Relaxed structures from a DFT study of these cases:
- an N vacancy with added 2 F near the interface of SiO2 on the polar faces of GaN
- an N vacancy near the interface of SiO2 on the polar faces of GaN

They can include metastable forms and reference structures, such as a clean host or a free molecule. Learned potentials proposed many of the starting structures, and made any amorphous part.

A periodic cell (F2Ga79H6N74O73Si33, charge +2, net moment 1 μB), relaxed in r2SCAN:
267
Lattice="11.4786 0 0 -0.4415 11.4701 0 0.483 -0.349 25.1699" pbc="T T T"
N 2.321 8.836 0.418
N 8.491 7.21 0.526
N 4.606 11.113 0.587
N 9.412 4.185 0.706
N 3.263 5.72 0.723
N 0.152 6.463 0.708
N 5.425 8.021 0.676
N 1.037 3.449 0.849
N 6.302 4.944 0.785
N 10.721 9.55 0.837
N 7.729 10.359 0.843
N 1.889 0.436 0.851
N 10.325 1.176 0.9
N 7.216 1.937 0.869
N 4.131 2.715 0.916
Ga 4.082 9.354 1.22
Ga 3.724 0.877 1.335
Ga 8.083 5.448 1.325
Ga 1.906 7.052 1.265
Ga 10.294 7.723 1.265
Ga 7.219 8.557 1.337
Ga 1.041 10.067 1.334
Ga 6.77 0.124 1.379
Ga 8.998 2.426 1.438
Ga 2.786 3.978 1.442
Ga 11.161 4.726 1.37
Ga 5.011 6.235 1.414
Ga 0.572 1.689 1.506
Ga 5.9 3.2 1.477
Ga 9.467 10.88 1.497
N 1.929 7.035 3.244
N 4.115 9.311 3.214
N 6.771 0.117 3.335
N 3.701 0.882 3.313
N 11.18 4.709 3.32
N 8.095 5.487 3.286
N 5.008 6.256 3.331
N 10.281 7.761 3.252
N 7.214 8.528 3.285
N 1.05 10.054 3.287
N 0.604 1.663 3.422
N 8.976 2.424 3.386
N 5.891 3.185 3.398
N 2.795 3.965 3.367
N 9.44 10.833 3.417
Ga 0.154 6.506 3.903
Ga 8.537 7.259 3.949
Ga 5.436 8.051 3.933
Ga 2.377 8.802 3.939
Ga 10.768 9.533 3.948
Ga 1.938 0.365 3.965
Ga 10.311 1.153 4.031
Ga 7.21 1.895 4.002
Ga 4.113 2.665 3.993
Ga 1.028 3.456 4.002
Ga 9.416 4.217 3.967
Ga 6.335 4.981 3.973
Ga 3.237 5.758 3.958
Ga 7.657 10.315 3.97
Ga 4.566 11.074 3.958
N 1.928 0.364 5.918
N 7.201 1.894 5.942
N 4.104 2.67 5.944
N 1.027 3.443 5.932
N 9.414 4.21 5.912
N 6.319 4.975 5.914
N 3.257 5.745 5.902
N 0.167 6.498 5.873
N 8.535 7.257 5.92
N 5.453 8.035 5.902
N 2.386 8.808 5.901
N 10.781 9.546 5.9
N 7.663 10.311 5.926
N 4.578 11.07 5.925
N 10.316 1.136 5.977
Ga 8.969 2.42 6.541
Ga 5.88 3.188 6.55
Ga 11.184 4.713 6.539
Ga 8.076 5.453 6.54
Ga 1.938 7.02 6.517
Ga 10.328 7.775 6.505
Ga 6.784 0.109 6.582
Ga 3.684 0.87 6.559
Ga 0.626 1.651 6.567
Ga 2.781 3.973 6.556
Ga 5.013 6.255 6.57
Ga 7.207 8.546 6.553
Ga 4.145 9.296 6.589
Ga 1.053 10.065 6.575
Ga 9.441 10.795 6.558
N 1.956 7.025 8.449
N 3.684 0.867 8.513
N 0.639 1.645 8.525
N 8.955 2.415 8.473
N 5.868 3.193 8.495
N 2.748 3.99 8.497
N 11.172 4.702 8.49
N 8.054 5.434 8.51
N 5.027 6.255 8.54
N 10.317 7.778 8.469
N 7.238 8.536 8.543
N 9.459 10.771 8.514
N 6.805 0.1 8.55
N 4.183 9.286 8.571
N 1.062 10.068 8.55
Ga 8.558 7.22 8.91
Ga 10.307 1.133 9.02
Ga 0.19 6.505 9.03
Ga 7.19 1.919 9.132
Ga 4.072 2.698 9.059
Ga 9.412 4.177 9.12
Ga 2.383 8.776 9.149
Ga 1.944 0.377 9.227
Ga 1.007 3.436 9.189
Ga 6.279 4.944 9.214
Ga 3.247 5.752 9.175
Ga 5.514 7.996 9.235
Ga 10.796 9.524 9.212
Ga 7.711 10.311 9.223
Ga 4.584 11.106 9.16
F 8.534 6.95 10.848
N 10.276 1.128 10.897
N 3.989 2.734 10.938
N 0.224 6.528 10.902
N 7.145 1.955 11.079
N 9.399 4.147 11.075
N 3.265 5.76 11.097
N 2.44 8.781 11.1
N 0.915 3.42 11.209
N 6.208 4.91 11.238
N 10.875 9.49 11.211
N 7.769 10.349 11.203
N 4.575 11.128 11.161
N 1.964 0.406 11.285
N 5.588 8.017 11.274
Ga 4.189 9.307 11.522
Ga 11.134 4.833 11.633
Ga 0.464 1.56 11.713
Ga 8.967 2.332 11.652
Ga 5.701 3.074 11.733
Ga 9.602 10.862 11.732
Ga 6.819 0.188 11.763
Ga 3.762 1.035 11.775
Ga 2.737 3.99 11.789
Ga 7.981 5.162 11.799
Ga 1.951 6.988 11.793
Ga 10.561 7.674 11.908
Ga 1.167 10.044 11.896
Ga 4.943 6.243 11.992
Ga 7.178 8.785 12.173
F 9.017 8.252 12.8
O 10.666 6.016 13.098
O 10.97 0.3 13.219
O 4.802 2.098 13.228
H 2.715 4.013 13.309
H 1.671 6.961 13.294
O 8.98 2.001 13.424
O 6.67 0.162 13.536
O 8.144 5.568 13.507
O 1.436 9.769 13.654
O 4.793 6.324 13.802
O 6.837 9.104 13.891
Si 9.832 0.928 14.273
Si 9.572 5.642 14.262
Si 6.927 10.587 14.538
Si 4.842 2.549 14.821
O 3.268 8.183 14.802
O 8.479 11.126 14.756
O 6.009 3.701 14.853
O 9.944 4.234 14.93
Si 2.385 9.536 14.924
O 3.475 10.754 14.962
Si 3.934 6.74 15.113
O 3.39 3.094 15.262
O 9.644 6.843 15.333
O 2.731 5.65 15.353
O 10.585 1.713 15.469
O 0.855 3.692 15.637
O 5.202 1.371 15.848
Si 10.798 3.266 15.916
Si 2.377 4.173 15.915
O 6.029 10.564 15.882
O 7.381 5.837 16.032
Si 5.016 -0.223 16.057
Si 6.728 4.335 16.172
O 1.535 9.505 16.284
O 4.783 6.854 16.528
Si 8.505 6.958 16.471
O 7.808 3.271 16.717
O 8.146 8.533 16.657
O 10.489 9.834 16.825
O 5.559 4.493 17.287
O 10.264 3.401 17.453
O 2.521 4.176 17.504
Si 0.478 9.546 17.48
Si 9.012 9.65 17.475
O 4.024 10.867 17.524
O 8.148 11.003 17.662
Si 5.231 5.988 17.849
O 9.084 6.497 17.908
Si 8.745 3.215 18.049
O 0.501 8.122 18.268
O 0.884 10.733 18.524
O 6.56 6.464 18.694
O 8.526 1.832 18.835
Si 2.703 4.907 18.914
O 4.007 5.875 18.893
Si 4.825 -0.153 19.034
Si 7.981 0.32 18.957
O 9.352 9.189 19.001
O 6.384 0.245 19.052
O 8.276 4.375 19.09
Si 8.085 5.986 19.082
O 3.99 1.205 19.335
O 1.423 5.817 19.279
Si 0.95 7.324 19.603
O 2.899 3.686 19.94
Si 1.135 -0.138 20.021
O 1.524 1.433 20.121
O 4.013 10.086 20.051
Si 2.998 2.115 20.229
O 2.197 8.116 20.265
Si 9.373 10.101 20.347
O 8.093 11.079 20.315
O 8.55 6.605 20.498
O 10.655 11.074 20.485
O 11.182 7.189 20.644
Si 2.825 9.432 20.953
O 1.678 10.574 21.067
Si 9.727 7.385 21.294
O 9.381 8.959 21.482
O 3.654 2.108 21.713
O 5.473 0.101 22.281
O 3.224 9.004 22.49
Si 4.644 1.396 22.711
O 9.701 6.784 22.835
O 5.865 2.285 23.382
O 5.697 8.938 23.373
O 11.139 4.527 23.529
O 1.183 7.56 23.467
O 9.762 2.208 23.643
O 5.001 4.336 23.576
O 8.48 4.471 23.592
O 2.391 4.935 23.572
O 1.116 1.168 23.732
O 7.002 6.506 23.681
O 4.364 6.794 23.738
O 7.775 -0.262 23.801
Si 2.262 8.684 23.777
O 9.902 10.62 23.817
Ga 5.591 10.68 23.777
O 3.696 0.822 23.922
Ga 0.829 5.832 23.919
O 8.246 8.61 23.85
O 1.503 10.127 23.901
Ga 6.746 4.472 24.019
Si 8.59 7.049 23.965
Ga 10.847 0.864 24.095
Si 9.857 3.748 24.055
Si 3.821 5.304 24.113
Si 5.748 7.558 24.087
Si 8.436 10.154 24.242
Si 2.25 0.197 24.268
H 7.721 1.552 25.014
H 1.525 3.045 24.995
H 11.157 9.325 24.99
H 4.682 2.404 25.071

A periodic cell (F2Ga79H6N74O73Si33, charge +3), relaxed in r2SCAN:
267
Lattice="11.4786 0 0 -0.4415 11.4701 0 0.483 -0.349 25.1699" pbc="T T T"
N 2.311 8.836 0.433
N 8.466 7.193 0.511
N 4.603 11.105 0.599
N 9.391 4.172 0.702
N 6.26 4.877 0.747
N 3.237 5.723 0.712
N 0.129 6.468 0.709
N 5.417 8.007 0.679
N 1.023 3.454 0.849
N 10.716 9.546 0.831
N 7.728 10.347 0.848
N 1.895 0.444 0.855
N 10.327 1.175 0.904
N 7.207 1.915 0.891
N 4.116 2.709 0.959
Ga 10.261 7.718 1.244
Ga 4.079 9.339 1.208
Ga 3.725 0.867 1.341
Ga 11.136 4.727 1.347
Ga 8.03 5.426 1.264
Ga 1.889 7.052 1.252
Ga 7.207 8.54 1.315
Ga 1.035 10.072 1.317
Ga 6.765 0.102 1.378
Ga 8.989 2.418 1.426
Ga 2.773 3.987 1.432
Ga 5.007 6.203 1.364
Ga 0.574 1.691 1.496
Ga 5.889 3.174 1.51
Ga 9.463 10.877 1.485
N 1.917 7.028 3.246
N 10.267 7.755 3.248
N 4.106 9.301 3.219
N 6.765 0.102 3.343
N 3.695 0.87 3.33
N 11.167 4.703 3.314
N 8.076 5.474 3.262
N 5 6.241 3.309
N 7.205 8.517 3.28
N 1.04 10.049 3.284
N 0.598 1.658 3.424
N 8.968 2.412 3.386
N 5.883 3.168 3.43
N 2.784 3.96 3.37
N 9.433 10.826 3.415
Ga 9.4 4.211 3.949
Ga 3.233 5.752 3.945
Ga 0.143 6.499 3.89
Ga 8.524 7.241 3.931
Ga 5.429 8.033 3.916
Ga 2.369 8.794 3.931
Ga 10.761 9.522 3.938
Ga 1.932 0.354 3.962
Ga 10.306 1.143 4.025
Ga 7.208 1.875 4.005
Ga 4.1 2.654 3.996
Ga 1.018 3.453 3.994
Ga 6.325 4.973 3.963
Ga 7.653 10.297 3.963
Ga 4.562 11.057 3.96
N 1.92 0.357 5.921
N 7.196 1.883 5.948
N 1.019 3.437 5.934
N 9.405 4.203 5.905
N 6.311 4.97 5.914
N 3.251 5.739 5.902
N 0.159 6.49 5.872
N 8.527 7.247 5.914
N 5.444 8.025 5.897
N 2.377 8.801 5.903
N 10.774 9.539 5.897
N 7.657 10.301 5.924
N 4.571 11.061 5.931
N 10.31 1.127 5.976
N 4.094 2.662 5.952
Ga 8.963 2.415 6.537
Ga 5.874 3.183 6.543
Ga 11.173 4.709 6.532
Ga 8.068 5.448 6.535
Ga 1.929 7.015 6.51
Ga 10.316 7.769 6.497
Ga 7.198 8.536 6.548
Ga 6.777 0.098 6.584
Ga 3.676 0.86 6.56
Ga 0.617 1.645 6.566
Ga 2.773 3.968 6.551
Ga 5.005 6.25 6.568
Ga 4.138 9.287 6.587
Ga 1.042 10.059 6.576
Ga 9.432 10.787 6.556
N 3.677 0.86 8.517
N 0.634 1.64 8.526
N 8.951 2.409 8.469
N 5.863 3.187 8.492
N 2.741 3.985 8.504
N 11.167 4.696 8.492
N 8.049 5.428 8.507
N 5.018 6.25 8.547
N 1.95 7.02 8.453
N 10.313 7.773 8.466
N 7.232 8.528 8.543
N 9.452 10.763 8.513
N 6.799 0.092 8.552
N 4.177 9.279 8.573
N 1.054 10.064 8.554
Ga 8.553 7.213 8.907
Ga 10.301 1.124 9.019
Ga 4.072 2.686 9.05
Ga 0.182 6.499 9.026
Ga 7.187 1.912 9.128
Ga 9.404 4.17 9.118
Ga 2.379 8.776 9.149
Ga 1.938 0.371 9.235
Ga 0.998 3.426 9.189
Ga 6.276 4.937 9.213
Ga 3.241 5.746 9.167
Ga 5.51 7.993 9.24
Ga 10.789 9.518 9.216
Ga 7.705 10.303 9.226
Ga 4.58 11.098 9.164
F 8.568 6.942 10.844
N 10.27 1.123 10.894
N 3.984 2.731 10.933
N 0.222 6.527 10.902
N 7.143 1.955 11.072
N 9.397 4.143 11.071
N 3.257 5.758 11.113
N 2.435 8.783 11.104
N 0.909 3.414 11.231
N 6.207 4.909 11.234
N 10.866 9.486 11.218
N 7.761 10.349 11.205
N 4.572 11.125 11.167
N 1.959 0.404 11.287
N 5.584 8.017 11.28
Ga 4.185 9.307 11.539
Ga 8.963 2.329 11.648
Ga 11.123 4.833 11.641
Ga 0.449 1.541 11.741
Ga 5.704 3.072 11.732
Ga 9.592 10.861 11.735
Ga 6.817 0.191 11.767
Ga 3.759 1.029 11.781
Ga 2.736 3.978 11.755
Ga 7.981 5.157 11.798
Ga 1.939 6.998 11.774
Ga 10.535 7.67 11.906
Ga 1.157 10.046 11.909
Ga 4.955 6.245 11.996
Ga 7.167 8.794 12.19
F 8.992 8.255 12.803
O 10.664 6.025 13.094
O 10.988 0.324 13.211
O 4.806 2.104 13.215
H 2.74 4.004 13.299
H 1.664 6.98 13.289
O 8.992 2.015 13.42
O 6.682 0.198 13.539
O 8.145 5.577 13.499
O 1.441 9.79 13.664
O 4.791 6.314 13.801
O 6.806 9.134 13.899
Si 9.843 0.944 14.274
Si 9.568 5.651 14.266
Si 6.931 10.618 14.546
O 8.495 11.131 14.732
Si 4.846 2.572 14.806
O 6.018 3.715 14.837
O 3.269 8.191 14.758
O 9.949 4.242 14.923
Si 2.396 9.551 14.933
O 3.495 10.76 14.966
Si 3.928 6.751 15.104
O 3.378 3.137 15.19
O 2.705 5.67 15.319
O 9.65 6.86 15.322
O 10.592 1.727 15.469
O 0.853 3.706 15.645
O 5.168 1.404 15.852
Si 10.795 3.279 15.925
Si 2.371 4.194 15.908
O 6.044 10.622 15.895
O 7.386 5.862 16.013
Si 5.016 -0.197 16.075
Si 6.736 4.357 16.16
O 1.569 9.504 16.302
O 4.762 6.865 16.52
Si 8.514 6.978 16.467
O 7.812 3.292 16.707
O 8.177 8.558 16.654
O 10.531 9.851 16.83
O 5.559 4.514 17.263
O 10.259 3.414 17.456
O 2.57 4.184 17.485
Si 0.513 9.568 17.506
Si 9.053 9.666 17.481
O 4.027 10.892 17.536
O 8.194 11.023 17.659
Si 5.232 6.002 17.844
O 9.091 6.501 17.896
Si 8.737 3.23 18.052
O 0.528 8.146 18.296
O 0.921 10.77 18.535
O 6.566 6.487 18.668
O 8.515 1.847 18.833
Si 2.722 4.899 18.916
O 4.017 5.882 18.892
Si 8.012 0.32 18.961
O 9.393 9.204 19.004
Si 4.854 -0.167 19.058
O 6.419 0.201 19.052
O 8.265 4.392 19.085
Si 8.087 6.005 19.074
O 1.428 5.801 19.252
O 4.047 1.196 19.387
Si 0.967 7.307 19.611
O 2.928 3.677 19.932
O 4.035 10.05 20.042
Si 1.187 -0.13 20.052
O 1.619 1.423 20.234
Si 3.091 2.125 20.302
O 2.232 8.067 20.276
O 8.139 11.093 20.318
Si 9.42 10.115 20.354
O 8.552 6.637 20.478
O 10.695 11.098 20.494
O 11.197 7.16 20.652
Si 2.853 9.394 20.951
O 1.695 10.518 21.074
Si 9.738 7.384 21.293
O 9.434 8.967 21.484
O 3.835 2.21 21.744
O 5.44 0.104 22.296
O 3.248 8.971 22.487
Si 4.784 1.485 22.794
O 9.671 6.758 22.822
O 5.716 8.952 23.396
O 4.947 4.47 23.485
O 11.082 4.555 23.536
O 1.144 7.609 23.492
O 9.768 2.199 23.637
O 5.988 2.275 23.57
O 8.392 4.412 23.625
O 2.338 4.996 23.567
O 1.14 1.184 23.742
O 6.977 6.532 23.656
O 7.788 -0.255 23.811
O 4.288 6.885 23.781
O 8.287 8.617 23.846
Si 2.282 8.687 23.774
O 9.919 10.627 23.836
Ga 5.602 10.692 23.765
Ga 0.772 5.87 23.901
Si 8.536 7.033 23.934
O 1.58 10.16 23.899
O 3.733 0.913 23.95
Si 9.809 3.744 24.04
Ga 6.639 4.058 23.959
Ga 10.87 0.87 24.08
Si 3.78 5.364 24.085
Si 5.744 7.547 24.072
Si 8.447 10.153 24.239
Si 2.303 0.234 24.26
H 7.682 1.528 25.034
H 1.516 3.049 24.994
H 11.15 9.32 24.984
H 4.684 2.388 25.114

A periodic cell (F2Ga79H6N74O73Si33, net moment 1 μB), relaxed in r2SCAN:
267
Lattice="11.4786 0 0 -0.4415 11.4701 0 0.483 -0.349 25.1699" pbc="T T T"
N 2.309 8.844 0.429
N 8.466 7.195 0.504
N 4.603 11.109 0.585
N 9.391 4.175 0.69
N 6.259 4.876 0.739
N 3.234 5.728 0.701
N 0.128 6.472 0.706
N 5.419 8.011 0.671
N 1.893 0.451 0.848
N 1.023 3.46 0.838
N 10.716 9.553 0.82
N 7.729 10.354 0.835
N 10.326 1.182 0.895
N 7.208 1.919 0.884
N 4.12 2.717 0.958
Ga 10.263 7.725 1.246
Ga 4.082 9.346 1.206
Ga 3.728 0.875 1.335
Ga 11.135 4.729 1.347
Ga 8.026 5.424 1.26
Ga 1.892 7.055 1.254
Ga 7.207 8.546 1.314
Ga 1.036 10.08 1.315
Ga 6.763 0.108 1.373
Ga 8.987 2.421 1.426
Ga 2.775 3.991 1.427
Ga 5.007 6.201 1.356
Ga 0.574 1.697 1.497
Ga 5.891 3.177 1.514
Ga 9.464 10.883 1.482
N 1.916 7.034 3.235
N 10.267 7.761 3.238
N 4.107 9.307 3.205
N 6.766 0.108 3.332
N 3.695 0.876 3.318
N 11.164 4.708 3.304
N 8.075 5.48 3.251
N 5 6.245 3.296
N 7.206 8.524 3.268
N 1.039 10.056 3.273
N 0.598 1.665 3.415
N 8.966 2.419 3.378
N 5.883 3.173 3.427
N 2.782 3.966 3.36
N 9.433 10.833 3.405
Ga 9.397 4.219 3.944
Ga 3.232 5.759 3.94
Ga 0.142 6.506 3.886
Ga 8.521 7.247 3.925
Ga 5.427 8.038 3.906
Ga 2.367 8.802 3.922
Ga 10.76 9.531 3.933
Ga 1.931 0.363 3.956
Ga 10.305 1.153 4.019
Ga 7.206 1.883 4.003
Ga 4.097 2.663 3.991
Ga 1.017 3.461 3.99
Ga 6.323 4.981 3.959
Ga 7.651 10.306 3.957
Ga 4.56 11.066 3.953
N 1.921 0.362 5.907
N 7.196 1.889 5.942
N 4.095 2.668 5.941
N 1.018 3.444 5.922
N 9.405 4.208 5.895
N 6.311 4.976 5.905
N 3.253 5.746 5.886
N 0.16 6.496 5.857
N 8.528 7.251 5.902
N 5.447 8.029 5.876
N 2.379 8.806 5.881
N 10.775 9.544 5.885
N 7.659 10.306 5.913
N 4.573 11.066 5.914
N 10.31 1.134 5.966
Ga 8.964 2.419 6.532
Ga 5.873 3.188 6.541
Ga 2.775 3.976 6.546
Ga 11.174 4.714 6.525
Ga 8.068 5.451 6.529
Ga 1.935 7.021 6.506
Ga 10.319 7.773 6.489
Ga 7.196 8.54 6.542
Ga 9.434 10.791 6.548
Ga 6.777 0.101 6.578
Ga 3.679 0.864 6.553
Ga 0.62 1.649 6.556
Ga 5.007 6.259 6.567
Ga 4.141 9.289 6.576
Ga 1.05 10.06 6.565
N 1.955 7.027 8.434
N 6.801 0.094 8.537
N 3.681 0.862 8.5
N 0.634 1.644 8.514
N 8.952 2.414 8.463
N 5.865 3.194 8.488
N 2.745 3.99 8.486
N 11.166 4.703 8.477
N 8.05 5.432 8.498
N 5.023 6.261 8.531
N 10.313 7.777 8.452
N 7.23 8.534 8.527
N 4.184 9.278 8.533
N 1.063 10.064 8.531
N 9.457 10.769 8.502
Ga 8.55 7.222 8.895
Ga 10.302 1.13 9.01
Ga 4.068 2.691 9.048
Ga 0.192 6.509 9.017
Ga 7.183 1.912 9.122
Ga 9.407 4.177 9.111
Ga 1.942 0.368 9.21
Ga 1.005 3.437 9.174
Ga 6.27 4.952 9.21
Ga 3.247 5.756 9.167
Ga 2.406 8.781 9.164
Ga 10.801 9.523 9.198
Ga 7.705 10.306 9.213
Ga 4.575 11.076 9.172
Ga 5.497 8.013 9.271
F 8.595 6.916 10.826
N 10.274 1.125 10.89
N 3.985 2.739 10.928
N 0.224 6.522 10.89
N 7.152 1.955 11.069
N 9.401 4.141 11.065
N 3.268 5.759 11.09
N 2.445 8.783 11.075
N 4.574 11.134 11.118
N 0.917 3.419 11.192
N 6.208 4.909 11.237
N 5.611 7.999 11.249
N 10.873 9.494 11.194
N 7.767 10.348 11.191
N 1.958 0.399 11.268
Ga 8.964 2.327 11.644
Ga 11.137 4.83 11.617
Ga 6.79 0.177 11.731
Ga 3.773 1.015 11.717
Ga 0.47 1.557 11.684
Ga 5.702 3.072 11.717
Ga 9.596 10.854 11.72
Ga 2.74 3.996 11.779
Ga 7.984 5.159 11.788
Ga 1.963 7.015 11.77
Ga 10.557 7.675 11.871
Ga 4.161 9.327 11.901
Ga 1.188 10.022 11.882
Ga 4.947 6.278 11.979
Ga 7.143 8.784 12.153
F 9.026 8.225 12.776
O 10.687 5.992 13.095
O 10.951 0.288 13.217
O 4.83 2.119 13.217
H 2.692 4.004 13.3
H 1.687 6.95 13.274
O 9.003 2.034 13.426
O 6.698 0.163 13.514
O 8.163 5.528 13.507
O 1.41 9.767 13.664
O 4.756 6.351 13.803
O 6.919 9.104 13.896
Si 9.834 0.939 14.27
Si 9.591 5.636 14.254
Si 6.941 10.592 14.525
Si 4.868 2.552 14.805
O 8.473 11.162 14.792
O 6.024 3.716 14.861
O 3.204 8.173 14.918
Si 2.366 9.554 14.934
O 9.97 4.252 14.973
O 3.458 10.771 14.986
Si 3.916 6.742 15.131
O 3.411 3.081 15.259
O 9.644 6.856 15.311
O 2.736 5.629 15.387
O 10.599 1.716 15.468
O 0.878 3.67 15.677
O 5.237 1.375 15.831
Si 10.816 3.259 15.934
Si 2.404 4.147 15.936
O 6.024 10.552 15.861
O 7.388 5.849 16.032
Si 5.024 -0.216 16.054
Si 6.745 4.343 16.175
O 1.514 9.588 16.3
O 4.792 6.838 16.537
Si 8.518 6.968 16.458
O 7.83 3.283 16.722
O 8.168 8.544 16.669
O 10.49 9.89 16.858
O 5.587 4.486 17.303
O 10.281 3.379 17.476
O 2.574 4.124 17.524
Si 0.484 9.616 17.512
Si 9.015 9.67 17.494
O 4.053 10.903 17.535
O 8.128 11.007 17.688
Si 5.241 5.979 17.857
O 9.1 6.493 17.89
Si 8.756 3.216 18.061
O 0.512 8.188 18.301
O 0.891 10.814 18.548
O 6.573 6.469 18.69
O 8.521 1.839 18.854
Si 2.716 4.886 18.926
O 4.023 5.853 18.907
Si 7.984 0.323 18.992
O 9.364 9.211 19.017
Si 4.83 -0.146 19.06
O 6.392 0.245 19.105
O 8.295 4.386 19.095
Si 8.101 5.997 19.073
O 1.425 5.819 19.21
O 4.001 1.21 19.37
Si 0.967 7.321 19.594
O 2.885 3.692 19.983
O 4.003 10.062 20.025
Si 1.172 -0.118 20.078
O 1.619 1.424 20.304
Si 3.093 2.138 20.342
O 2.242 8.062 20.255
O 8.117 11.087 20.342
Si 9.408 10.12 20.367
O 8.567 6.64 20.471
O 10.67 11.12 20.498
O 11.204 7.159 20.642
Si 2.846 9.39 20.953
O 1.659 10.485 21.074
Si 9.749 7.381 21.298
O 9.452 8.965 21.485
O 3.901 2.228 21.739
O 5.367 0.059 22.301
O 3.244 8.947 22.472
Si 4.825 1.476 22.812
O 9.667 6.752 22.816
O 5.738 8.953 23.382
O 4.943 4.48 23.482
O 11.072 4.577 23.525
O 2.341 5.025 23.546
O 1.134 7.628 23.494
O 6.041 2.233 23.585
O 9.792 2.213 23.605
O 8.376 4.402 23.621
O 6.98 6.551 23.643
O 1.138 1.178 23.722
Ga 5.607 10.696 23.746
O 7.797 -0.259 23.786
O 4.279 6.909 23.788
O 8.319 8.623 23.834
Si 2.292 8.688 23.779
O 9.922 10.639 23.817
Ga 0.775 5.881 23.913
Si 8.534 7.037 23.936
O 1.617 10.177 23.882
O 3.72 0.977 23.962
Si 9.803 3.753 24.033
Ga 6.616 4 23.96
Ga 10.871 0.879 24.09
Si 3.789 5.375 24.073
Si 5.743 7.554 24.069
Si 8.454 10.16 24.234
Si 2.314 0.253 24.259
H 7.661 1.538 25.028
H 1.517 3.051 24.984
H 11.149 9.324 24.973
H 4.693 2.397 25.114
